Q: What does PBEsol+DMFT give for TiPbS3 (Pm-3m)?
A: The calculated band-gap energy is 0.00 eV.

Task: estimate the r2SCAN result for Ag4Y2AlLa (P4/mmm) (1 + 1 superlattice).
Answer: calculated band-gap energy 0.00 eV

Task: estimate the PBEsol result for ordered Zn0.5Cd0.5As2 (F222) (1 + 1 superlattice).
Answer: calculated band-gap energy 0.35 eV

Task: estimate the DD-RSH-CAM result for GaAlAg2S4 (P3m1) (2 + 2 superlattice).
Answer: calculated band-gap energy 2.27 eV